Simulation summary

monoclinic SnSi3CGe3 (Pm) by r²SCAN → a-axis lattice constant 7.700 Å, unit cell dimension b 3.809 Å, c-axis lattice parameter 11.42 Å
tetragonal cesium mercury fluoride (Cs2HgF5) (P4/mmm) by r²SCAN → a-axis lattice constant 6.376 Å, c-axis lattice parameter 4.593 Å
orthorhombic intermetallic YNi3Tl2 (Cmmm) by r²SCAN → a-axis lattice constant 5.807 Å, unit cell dimension b 8.852 Å, c-axis lattice parameter 4.171 Å, crystal density 10.44 g/cm³, mean nearest-neighbour (NN) spacing 2.626 Å, average distance from Tl to its 8 nearest neighbors 2.746 Å
monoclinic intermetallic Hf4RhPd3 (Pm), substitutional nickel impurity at the palladium site (site 2 of 3), substitution level 1/12 by r²SCAN → a-axis lattice constant 5.371 Å, unit cell dimension b 4.381 Å, c-axis lattice parameter 6.167 Å, avg. dopant–NN distance (11 neighbors) 2.843 Å, ΔV_atom/V_atom -0.759 %
L12 ZrAl3, substitutional tantalum impurity at the zirconium site, substitution level 1/8 by r²SCAN → a-axis lattice constant 4.070 Å, avg. dopant–NN distance (12 neighbors) 2.850 Å, ΔV_atom/V_atom -1.109 %
cubic calcium lutetium oxide (CaLu2O4) (Fd-3m) by r²SCAN → a-axis lattice constant 9.426 Å
Sr2SbSnAs (P-1), Se substituting for As, 1 in 6 by r²SCAN → a-axis lattice constant 4.610 Å, unit cell dimension b 6.967 Å, c-axis lattice parameter 11.24 Å, avg. dopant–NN distance (6 neighbors) 3.201 Å, ΔV_atom/V_atom -0.336 %
BaPb2F5I (P4/nmm), Bi substituting for Pb (4-fold site), 1 in 8 by r²SCAN → a-axis lattice constant 6.127 Å, c-axis lattice parameter 9.727 Å, avg. dopant–NN distance (4 neighbors) 2.330 Å, ΔV_atom/V_atom -0.290 %
A15 Mo3Pt by r²SCAN → a-axis lattice constant 4.985 Å; vs measured: a = 4.989 Å (A15)
Y2Ta2C3 (P-1) by r²SCAN → a-axis lattice constant 3.388 Å, unit cell dimension b 5.784 Å, c-axis lattice parameter 6.102 Å
CsK2ScP2O8 (P-3m1), Sr substituting for K, 1 in 4 by r²SCAN → a-axis lattice constant 5.577 Å, c-axis lattice parameter 7.689 Å, avg. dopant–NN distance (7 neighbors) 2.742 Å, ΔV_atom/V_atom 0.053 %
In5Ga3Te2Se6 (P1), Sn substituting for In (site 1 of 5), 1 in 10 by r²SCAN+D3(BJ) → a-axis lattice constant 4.024 Å, unit cell dimension b 8.743 Å, c-axis lattice parameter 13.78 Å, avg. dopant–NN distance (4 neighbors) 2.748 Å, ΔV_atom/V_atom 0.233 %
BaSrAl4 (F-43m) by r²SCAN → a-axis lattice constant 8.395 Å
Ru5NiAl6 (P4/mmm), Au substituting for Ru (site 2 of 3), 1 in 20 by r²SCAN → a-axis lattice constant 2.985 Å, c-axis lattice parameter 17.66 Å, avg. dopant–NN distance (8 neighbors) 2.682 Å, ΔV_atom/V_atom 0.540 %
tetragonal barium cadmium bismuth fluoride (BaCdBiF) (P4/nmm) by HSE → a-axis lattice constant 4.675 Å, c-axis lattice parameter 9.931 Å, crystal density 7.310 g/cm³, mean nearest-neighbour (NN) spacing 2.853 Å, smallest interatomic separation 2.701 Å
A15 Mo3Sn (Pm-3n), Cu substituting for Mo, 1 in 24 by r²SCAN → a-axis lattice constant 5.089 Å, avg. dopant–NN distance (14 neighbors) 2.956 Å, ΔV_atom/V_atom -0.260 %
orthorhombic calcium magnesium zinc germanide (CaMgZnGe2) (F222) by GGA-PBEsol → a-axis lattice constant 5.980 Å, unit cell dimension b 6.007 Å, c-axis lattice parameter 11.25 Å, crystal density 4.520 g/cm³, mean nearest-neighbour (NN) spacing 2.699 Å, average distance from Ca to its 16 nearest neighbors 3.384 Å
monoclinic TaAt4 (C2/m), substitutional niobium impurity at the tantalum site, dopant: Nb, 25% by HSE06+D3 → a-axis lattice constant 13.83 Å, unit cell dimension b 7.861 Å, c-axis lattice parameter 9.698 Å, avg. dopant–NN distance (7 neighbors) 2.934 Å, ΔV_atom/V_atom -0.359 %
ilmenite NiTiO3 (R-3), Sn substituting for Ni, 12.5% Sn by r²SCAN (remark: not the ground state) → a-axis lattice constant 5.050 Å, c-axis lattice parameter 13.86 Å, avg. dopant–NN distance (6 neighbors) 2.072 Å, ΔV_atom/V_atom 2.006 %
monoclinic intermetallic Pd5Sn (C2/m) by r²SCAN → a-axis lattice constant 8.690 Å, unit cell dimension b 4.038 Å, c-axis lattice parameter 5.578 Å, crystal density 11.54 g/cm³, mean nearest-neighbour (NN) spacing 2.773 Å, angle β between the conventional lattice vectors a and c 106.8 °
Hf8C4N (R-3m) by r²SCAN → a-axis lattice constant 6.534 Å, c-axis lattice parameter 15.81 Å, crystal density 12.70 g/cm³, mean nearest-neighbour (NN) spacing 2.263 Å, average distance from Hf to its 3 nearest neighbors 2.267 Å
rhombohedral potassium lanthanum sulfide (KLaS2) (R-3m), substitutional titanium impurity at the lanthanum site, substitution level 1/7 by HSE → a-axis lattice constant 4.206 Å, c-axis lattice parameter 22.04 Å, avg. dopant–NN distance (6 neighbors) 2.622 Å, ΔV_atom/V_atom -3.532 %
tetragonal neptunium cobalt silicide (NpCo2Si2) (I4/mmm), substitutional aluminum impurity at the cobalt site, dopant: Al, 10% by GGA-PBEsol (remark: not the ground state) → a-axis lattice constant 3.817 Å, c-axis lattice parameter 9.812 Å, avg. dopant–NN distance (4 neighbors) 2.401 Å, ΔV_atom/V_atom 1.538 %
monoclinic intermetallic MnAu3Al2 (C2/m), substitutional rhenium impurity at the manganese site, substitution level 1/6 by GGA-PBEsol (remark: not the ground state) → a-axis lattice constant 4.375 Å, unit cell dimension b 13.37 Å, c-axis lattice parameter 6.505 Å, avg. dopant–NN distance (14 neighbors) 2.902 Å, ΔV_atom/V_atom 0.785 %
triclinic intermetallic Sr6Ag6Zn15Ga (P1) by r²SCAN → a-axis lattice constant 8.546 Å, unit cell dimension b 8.576 Å, c-axis lattice parameter 9.000 Å
rhombohedral Bi2Te3 (R-3m), substitutional selenium impurity at the bismuth site, dopant: Se, 7.14% by r²SCAN+rVV10 → a-axis lattice constant 4.391 Å, c-axis lattice parameter 31.34 Å, avg. dopant–NN distance (6 neighbors) 3.317 Å, ΔV_atom/V_atom -0.234 %
triclinic Hg7Se2Te5 (P1), substitutional sulfur impurity at the tellurium site (site 2 of 5), substitution level 1/10 by r²SCAN → a-axis lattice constant 4.540 Å, unit cell dimension b 7.862 Å, c-axis lattice parameter 13.57 Å, avg. dopant–NN distance (4 neighbors) 2.609 Å, ΔV_atom/V_atom -2.184 %
Ba3Ru2ZnO9 (P-3m1), Rh substituting for Ru, 1 in 4 by r²SCAN → a-axis lattice constant 5.681 Å, c-axis lattice parameter 6.968 Å, avg. dopant–NN distance (6 neighbors) 2.003 Å, ΔV_atom/V_atom 0.192 %
BaNiO3 (P63mc), Be substituting for Ni, 1 in 6 by GGA-PBEsol → a-axis lattice constant 5.602 Å, c-axis lattice parameter 4.711 Å, ΔV_atom/V_atom -1.336 %
tetragonal tantalum arsenide (TaAs) (I41md), substitutional tungsten impurity at the arsenic site, substitution level 1/18 by r²SCAN → a-axis lattice constant 3.480 Å, c-axis lattice parameter 11.52 Å, avg. dopant–NN distance (6 neighbors) 2.648 Å, ΔV_atom/V_atom 0.411 %
rhombohedral iron cobalt silicide (FeCo3Si4) (R3), substitutional germanium impurity at the silicon site (next to 6 Co, 1 Fe and 6 Si), substitution level 1/16 by r²SCAN → a-axis lattice constant 6.250 Å, c-axis lattice parameter 7.628 Å, avg. dopant–NN distance (13 neighbors) 2.572 Å, ΔV_atom/V_atom 1.116 %
intermetallic AuCu2Zn, (100) surface slab, ca. 8 Å thick by GGA-PBEsol → a-axis lattice constant 3.753 Å, unit cell dimension b 7.557 Å, mean nearest-neighbour (NN) spacing 2.600 Å, z_max − z_min of the atomic positions 5.626 Å